formula	symmetry	functional	result
HfRuRh2B	P4/mmm	r²SCAN	unscreened plasma energy of free electrons 3.53 eV; least unscreened plasma energy over polarisations 3.09 eV; lowest plasmon 13.38 eV; sunlight absorbed by an opaque piece 50 %; daylight through a 10 nm film 24 %; width of hyperbolic range 0.00 eV
CuAu6Sn	P4/mmm	r²SCAN	unscreened plasma energy of free electrons 6.99 eV; plasmonic quality −ε1/ε2 at 633 nm 0.81; sunlight absorbed by an opaque piece 25 %; daylight through a 10 nm film 32 %; width of hyperbolic range 0.00 eV; mean interband ε2 from 800 to 2500 nm 34
Pd<sub>8</sub>As<sub>2</sub>Te	C2/m	r²SCAN	unscreened plasma energy of free electrons 3.46 eV; least unscreened plasma energy over polarisations 2.73 eV; plasmonic quality −ε1/ε2 at 633 nm 0.30; sunlight absorbed by an opaque piece 40 %; daylight through a 10 nm film 32 %; width of hyperbolic range 0.00 eV
PbCuTb	P6<sub>3</sub>mc	r²SCAN	unscreened plasma energy of free electrons 1.98 eV; least unscreened plasma energy over polarisations 1.34 eV; lowest plasmon 13.54 eV; sunlight absorbed by an opaque piece 48 %; daylight through a 10 nm film 17 %; width of hyperbolic range 0.00 eV
Mn<sub>6</sub>GeSi	P4/mmm	r²SCAN	unscreened plasma energy of free electrons 3.63 eV; least unscreened plasma energy over polarisations 3.31 eV; lowest plasmon 18.59 eV; sunlight absorbed by an opaque piece 47 %; daylight through a 10 nm film 20 %; width of hyperbolic range 0.00 eV
RhNb<sub>2</sub>Te<sub>6</sub>	C2/m	r2SCAN+rVV10	unscreened plasma energy of free electrons 2.78 eV; least unscreened plasma energy over polarisations 1.62 eV; lowest plasmon 18.46 eV; sunlight absorbed by an opaque piece 54 %; daylight through a 10 nm film 37 %; width of hyperbolic range 0.00 eV
Au<sub>2</sub>LaSr	Amm2	r²SCAN	unscreened plasma energy of free electrons 4.03 eV; least unscreened plasma energy over polarisations 2.94 eV; lowest plasmon 9.11 eV; plasmonic quality −ε1/ε2 at 633 nm 0.74; sunlight absorbed by an opaque piece 38 %; daylight through a 10 nm film 49 %
GaZnAg<sub>2</sub>	Imm2	r²SCAN	unscreened plasma energy of free electrons 8.10 eV; least unscreened plasma energy over polarisations 8.03 eV; lowest plasmon 11.61 eV; plasmonic quality −ε1/ε2 at 633 nm 0.69; sunlight absorbed by an opaque piece 22 %; daylight through a 10 nm film 17 %
Ti<sub>2</sub>Ba<sub>3</sub>O<sub>6</sub>	I4/mmm	r2SCAN+U	unscreened plasma energy of free electrons 1.88 eV; least unscreened plasma energy over polarisations 0.06 eV; lowest plasmon 1.30 eV; width of clear window above plasmon 0.00 eV; sunlight absorbed by an opaque piece 79 %; daylight through a 10 nm film 80 %
Ca2Ir3PdAs4	P-4m2	r²SCAN	unscreened plasma energy of free electrons 3.92 eV; least unscreened plasma energy over polarisations 2.23 eV; lowest plasmon 18.33 eV; plasmonic quality −ε1/ε2 at 633 nm 0.52; sunlight absorbed by an opaque piece 43 %; daylight through a 10 nm film 45 %
LiPtCd2	Fm-3m	r²SCAN	unscreened plasma energy of free electrons 7.73 eV; lowest plasmon 11.48 eV; plasmonic quality −ε1/ε2 at 633 nm 2.6; sunlight absorbed by an opaque piece 22 %; daylight through a 10 nm film 50 %; mean interband ε2 from 800 to 2500 nm 24
AcTl2O	P4/nmm	r2SCAN+rVV10	unscreened plasma energy of free electrons 4.95 eV; least unscreened plasma energy over polarisations 0.62 eV; lowest plasmon 9.73 eV; plasmonic quality −ε1/ε2 at 633 nm 0.04; sunlight absorbed by an opaque piece 37 %; daylight through a 10 nm film 29 %
Ba2PdZn2	C2/m	r²SCAN	unscreened plasma energy of free electrons 2.87 eV; least unscreened plasma energy over polarisations 2.56 eV; lowest plasmon 7.06 eV; plasmonic quality −ε1/ε2 at 633 nm 0.82; sunlight absorbed by an opaque piece 39 %; daylight through a 10 nm film 43 %
In<sub>4</sub>Pt<sub>3</sub>PdBa<sub>2</sub>	P-4m2	r²SCAN	unscreened plasma energy of free electrons 4.17 eV; least unscreened plasma energy over polarisations 2.80 eV; lowest plasmon 10.42 eV; plasmonic quality −ε1/ε2 at 633 nm 0.68; sunlight absorbed by an opaque piece 37 %; daylight through a 10 nm film 37 %
CaPt5P2	Immm	r²SCAN	unscreened plasma energy of free electrons 2.99 eV; least unscreened plasma energy over polarisations 2.72 eV; lowest plasmon 16.00 eV; sunlight absorbed by an opaque piece 47 %; daylight through a 10 nm film 30 %; width of hyperbolic range 0.00 eV
InAgMg<sub>2</sub>	P4/mmm	r²SCAN	unscreened plasma energy of free electrons 8.00 eV; least unscreened plasma energy over polarisations 7.59 eV; lowest plasmon 10.78 eV; plasmonic quality −ε1/ε2 at 633 nm 1.2; sunlight absorbed by an opaque piece 18 %; daylight through a 10 nm film 18 %
Mg4Ag15In	P4/mmm	r²SCAN	unscreened plasma energy of free electrons 7.82 eV; least unscreened plasma energy over polarisations 7.50 eV; lowest plasmon 7.29 eV; plasmonic quality −ε1/ε2 at 633 nm 5.1; sunlight absorbed by an opaque piece 14 %; daylight through a 10 nm film 53 %
IrHoGe	Pnma	r²SCAN	unscreened plasma energy of free electrons 2.71 eV; least unscreened plasma energy over polarisations 2.22 eV; lowest plasmon 17.65 eV; sunlight absorbed by an opaque piece 53 %; daylight through a 10 nm film 31 %; width of hyperbolic range 0.00 eV
In<sub>4</sub>RhMg	Pmma	r²SCAN	unscreened plasma energy of free electrons 4.38 eV; least unscreened plasma energy over polarisations 3.84 eV; lowest plasmon 12.44 eV; plasmonic quality −ε1/ε2 at 633 nm 0.31; sunlight absorbed by an opaque piece 35 %; daylight through a 10 nm film 15 %
NbBS	P-3m1	r2SCAN+rVV10	unscreened plasma energy of free electrons 2.79 eV; least unscreened plasma energy over polarisations 0.67 eV; lowest plasmon 22.37 eV; sunlight absorbed by an opaque piece 55 %; daylight through a 10 nm film 31 %; width of hyperbolic range 0.00 eV
SrCa4InAl5	P-6m2	r²SCAN	unscreened plasma energy of free electrons 2.77 eV; least unscreened plasma energy over polarisations 2.69 eV; lowest plasmon 11.71 eV; plasmonic quality −ε1/ε2 at 633 nm 0.07; sunlight absorbed by an opaque piece 42 %; daylight through a 10 nm film 26 %
zirconium tritelluride	Cmcm	r2SCAN+rVV10	unscreened plasma energy of free electrons 3.32 eV; least unscreened plasma energy over polarisations 0.78 eV; lowest plasmon 17.07 eV; sunlight absorbed by an opaque piece 58 %; daylight through a 10 nm film 47 %; width of hyperbolic range 0.08 eV
Sc2PTe2	R-3m	r2SCAN+rVV10	unscreened plasma energy of free electrons 3.22 eV; least unscreened plasma energy over polarisations 1.73 eV; lowest plasmon 7.05 eV; sunlight absorbed by an opaque piece 56 %; daylight through a 10 nm film 53 %; width of hyperbolic range 0.00 eV
Mg2Ir2Si	P4/mbm	r²SCAN	unscreened plasma energy of free electrons 4.79 eV; least unscreened plasma energy over polarisations 3.35 eV; lowest plasmon 14.33 eV; sunlight absorbed by an opaque piece 48 %; daylight through a 10 nm film 32 %; width of hyperbolic range 0.86 eV
Ta<sub>2</sub>Ge	I4/mcm	r²SCAN	unscreened plasma energy of free electrons 3.75 eV; least unscreened plasma energy over polarisations 3.36 eV; lowest plasmon 21.16 eV; sunlight absorbed by an opaque piece 45 %; daylight through a 10 nm film 20 %; width of hyperbolic range 0.00 eV
Au<sub>3</sub>AgSr<sub>2</sub>	Cm	r²SCAN	unscreened plasma energy of free electrons 4.40 eV; least unscreened plasma energy over polarisations 3.82 eV; lowest plasmon 7.29 eV; sunlight absorbed by an opaque piece 43 %; daylight through a 10 nm film 31 %; width of hyperbolic range 0.00 eV
RhCaSb<sub>2</sub>	R3m	r2SCAN+rVV10	unscreened plasma energy of free electrons 3.52 eV; least unscreened plasma energy over polarisations 2.68 eV; lowest plasmon 15.67 eV; sunlight absorbed by an opaque piece 51 %; daylight through a 10 nm film 31 %; width of hyperbolic range 0.00 eV
Al<sub>3</sub>RhHf<sub>2</sub>	P6<sub>3</sub>/mmc	r²SCAN	unscreened plasma energy of free electrons 3.40 eV; least unscreened plasma energy over polarisations 2.53 eV; lowest plasmon 18.28 eV; sunlight absorbed by an opaque piece 45 %; daylight through a 10 nm film 25 %; width of hyperbolic range 0.00 eV
RuTa<sub>5</sub>	P4/mmm	r²SCAN	unscreened plasma energy of free electrons 6.04 eV; least unscreened plasma energy over polarisations 4.11 eV; lowest plasmon 22.50 eV; plasmonic quality −ε1/ε2 at 633 nm 0.21; sunlight absorbed by an opaque piece 36 %; daylight through a 10 nm film 20 %
YIrSi3	I4mm	r²SCAN	unscreened plasma energy of free electrons 4.20 eV; lowest plasmon 18.65 eV; sunlight absorbed by an opaque piece 44 %; daylight through a 10 nm film 21 %; width of hyperbolic range 0.00 eV; mean interband ε2 from 800 to 2500 nm 27
InZnY	P-6m2	r²SCAN	unscreened plasma energy of free electrons 4.88 eV; least unscreened plasma energy over polarisations 4.55 eV; lowest plasmon 12.96 eV; sunlight absorbed by an opaque piece 46 %; daylight through a 10 nm film 33 %; width of hyperbolic range 0.00 eV
ZnCuY	Pnma	r²SCAN	unscreened plasma energy of free electrons 3.77 eV; least unscreened plasma energy over polarisations 3.17 eV; lowest plasmon 12.94 eV; plasmonic quality −ε1/ε2 at 633 nm 0.79; sunlight absorbed by an opaque piece 33 %; daylight through a 10 nm film 36 %